First-principles data

## Al1 Pt1 Ti1(11-20) (P6_3/mmc), slab: large
RPBE results
RPBE ΔE_ads(*H): -0.616 eV

## Bi2 Ge1 Te4(0001) (R-3m)
RPBE results
RPBE ΔE_ads(*H): 1.34 eV

## BaMn2O3 (Immm), (010) surface
RPBE results
RPBE ΔE_ads(*H): 0.33 eV
DFT-RPBE CH3 adsorption energy: 0.85 eV
RPBE-calculated ΔE_ads(H) − ΔE_ads(CH3): -0.52 eV

## Cu2 Dy1 Ge2(103) (I4/mmm)
RPBE results
RPBE ΔE_ads(*H): 0.05 eV

## Ge1 Mn1 Ni2(112) (I4/mmm), slab: large
RPBE results
RPBE ΔE_ads(*H): -0.52 eV
RPBE ΔE_ads(*Cl): -1.09 eV
hydrogen adsorption energy minus chlorine adsorption energy calculated with the RPBE functional: 0.57 eV

## Cu2BeGeSe4 (I-42m), (112) surface
RPBE results
remark: relaxed again to a volume 8% larger than its try's
RPBE ΔE_ads(*H): -0.36 eV

## D019 Co3Pt(0001)
RPBE results
RPBE ΔE_ads(*H): -0.40 eV
RPBE ΔE_ads(*S): -1.539 eV
hydrogen adsorption energy minus sulfur adsorption energy calculated with the RPBE functional: 1.14 eV

## Mn11 Sn8(100) (Pnma)
RPBE results
RPBE ΔE_ads(*H): -0.72 eV
RPBE ΔE_ads(*S): -2.42 eV
hydrogen adsorption energy minus sulfur adsorption energy calculated with the RPBE functional: 1.71 eV

## Ce2 Ni12 P7(10-10) (P-6)
RPBE results
RPBE ΔE_ads(*H): -0.58 eV
RPBE ΔE_ads(*S): -2.13 eV
hydrogen adsorption energy minus sulfur adsorption energy calculated with the RPBE functional: 1.55 eV

## TaGe (Pnma), (210) surface, slab: large
RPBE results
RPBE ΔE_ads(*H): -0.126 eV

## Au3 Ga8 Tb3(001) (Immm), slab: large
RPBE results
RPBE ΔE_ads(*H): -0.068 eV

## HfTaB3 (Cmcm), (131) surface
RPBE results
RPBE ΔE_ads(*H): -0.77 eV
DFT-RPBE OH adsorption energy: -1.253 eV
RPBE-calculated ΔE_ads(H) − ΔE_ads(OH): 0.49 eV

## C1 Ta1 Ti1(100) (C2/m)
RPBE results
RPBE ΔE_ads(*H): -1.226 eV

## Bi8 Pd1 Sr4(113) (Pmm2)
RPBE results
RPBE ΔE_ads(*H): 0.25 eV

## Mo1 Ta1 Te4(001) (Pmn2_1)
RPBE results
RPBE ΔE_ads(*H): 0.41 eV

## Au2 Pd8 Tl1 (C2/m)
RPBE results
RPBE ΔE_ads(*H): -0.49 eV
RPBE ΔE_ads(*S): -1.268 eV
hydrogen adsorption energy minus sulfur adsorption energy calculated with the RPBE functional: 0.78 eV

## Fe1 Ge1 Ta1(101) (Pnma)
RPBE results
RPBE ΔE_ads(*H): -0.86 eV

## Zr (Fm-3m), (100) surface
RPBE results
RPBE ΔE_ads(*H): -0.66 eV
DFT-RPBE OH adsorption energy: -1.654 eV
RPBE-calculated ΔE_ads(H) − ΔE_ads(OH): 1.00 eV

## SrGaGe (P63/mmc), (10-14) surface
RPBE results
remark: relaxed again to a volume 9% larger than its try's
RPBE ΔE_ads(*H): -0.13 eV

## Mn5Si3-type Zr5Si3(0001) (P6_3/mcm)
RPBE results
RPBE ΔE_ads(*H): -1.31 eV
RPBE ΔE_ads(*Cl): -2.61 eV
hydrogen adsorption energy minus chlorine adsorption energy calculated with the RPBE functional: 1.30 eV

## Pt2PdSi (Cmcm)
RPBE results
RPBE ΔE_ads(*H): -0.32 eV
DFT-RPBE OH adsorption energy: -0.42 eV

## Bi4 Sc5 Te1 (I4/m)
RPBE results
RPBE ΔE_ads(*H): 0.48 eV

## Ga1 Sn1 Y2(10-1) (P2_1/m)
RPBE results
RPBE ΔE_ads(*H): -0.19 eV
DFT-RPBE OH adsorption energy: -1.44 eV
RPBE-calculated ΔE_ads(H) − ΔE_ads(OH): 1.25 eV

## L12 trinickel silicide(111)
RPBE results
RPBE ΔE_ads(*H): -0.77 eV
DFT-RPBE OH adsorption energy: 0.08 eV
RPBE-calculated ΔE_ads(H) − ΔE_ads(OH): -0.84 eV

## MgZn4Se5 (I-4), (210) surface
RPBE results
RPBE ΔE_ads(*H): 1.86 eV

## Hf3 N4 Sr1(0001) (R-3m), slab: large
RPBE results
RPBE ΔE_ads(*H): -0.46 eV
RPBE ΔE_ads(*S): -2.24 eV
hydrogen adsorption energy minus sulfur adsorption energy calculated with the RPBE functional: 1.78 eV

## Fe3 Si2 Tm1(20-21) (P6/mmm)
RPBE results
RPBE ΔE_ads(*H): -0.71 eV
DFT-RPBE CH3 adsorption energy: 0.32 eV
RPBE-calculated ΔE_ads(H) − ΔE_ads(CH3): -1.03 eV

## Ga1 La1 Sc1(001) (P4/nmm)
RPBE results
RPBE ΔE_ads(*H): -0.32 eV

## As2 Mg1 Ni4(211) (P4_2/mnm)
RPBE results
RPBE ΔE_ads(*H): -0.43 eV
DFT-RPBE CH3 adsorption energy: 0.85 eV
RPBE-calculated ΔE_ads(H) − ΔE_ads(CH3): -1.28 eV

## Mn5 Si1 Zn2(001) (I4/mmm)
RPBE results
RPBE ΔE_ads(*H): -0.64 eV
RPBE ΔE_ads(*N): -1.55 eV
hydrogen adsorption energy minus nitrogen adsorption energy calculated with the RPBE functional: 0.91 eV

## As3 Si1 Ti2(001) (P-4m2), slab: large
RPBE results
RPBE ΔE_ads(*H): -0.24 eV
DFT-RPBE OH adsorption energy: 0.25 eV
RPBE-calculated ΔE_ads(H) − ΔE_ads(OH): -0.49 eV

## FeC3O3S (P-1), (001) surface
RPBE results
RPBE ΔE_ads(*H): 0.58 eV